Simulation summary

Sc(cyclo[C(CH2)CHCHCHCH])(MeCp)2 adsorbed on Al/Sc-terminated Al3Sc(111) by rev-vdW-DF2 (remark: a bond is so stretched that an adsorbate may be little more than its pieces) => longest Sc-C bond length within the adsorbate 2.78 Å, longest Sc-H bond length within the adsorbate 2.25 Å